DFT results

| Compound | Case | Functional | Remark | ¹¹⁵In nuclear quadrupole coupling constant (C_Q) [MHz] | Asymmetry parameter η of the electric field gradient tensor |
|---|---|---|---|---|---|
| non-crystalline InGaZnO4 | In atom (bonded to 5 O; to 4 O without the defect; 3.04 Å from the defect) at an O vacancy (charge +2; the missing O was bonded to 2 In and 1 Ga; nearest metals In at 2.3 Å, Ga at 2.9 Å, In at 3.0 Å, Ga at 3.7 Å and Ga at 3.8 Å) | r²SCAN | such values missed their lab check, which had only other elements; a learned potential made the glass | 250 | 0.51 |